[r²SCAN+rVV10] CH2F2 adsorbed on the α-quartz SiO2 (0001) surface (9.7 geminal silanols nm⁻²), coverage 0.70 per nm², intact: shortest nonbonded distance from F of the adsorbed species to Si of the substrate surface = 3.21 Å, largest Δr(C–F) upon adsorption = 0.011 Å, largest Δr(C–H) upon adsorption = -0.002 Å
[r²SCAN+rVV10] octafluorocyclobutane adsorbed on Si(110), with one H on each top Si atom, coverage 0.80 per nm², intact: shortest nonbonded distance from F of the adsorbed species to Si of the substrate surface = 3.51 Å